* Cd3HgS4 in P-43m: AM05 ΔH_mix relative to CdS (F-43m) and HgS (F-43m) 1.141 meV per atom